PBEsol on HSE06 geometries predicts that the (C_O + Si_Hf) complex in baddeleyite-type HfO2 (charge +3, spin 1/2, on the O site with 3 Hf at a mean 2.08 Å, about C1 symmetry, nucleus: O with 1 Si at 1.75 Å and 3 Hf at 2.20 to 2.42 Å, 2.62 Å from the atom with the most spin) has a ¹⁷O isotropic hyperfine coupling constant of -6.13 MHz, an anisotropic ¹⁷O hyperfine coupling constant b (A∥ = a + 2b) of -2.83 MHz, a CQ(¹⁷O) of -2.41 MHz and a Voronoi atomic spin population ρ of 0.018 electrons.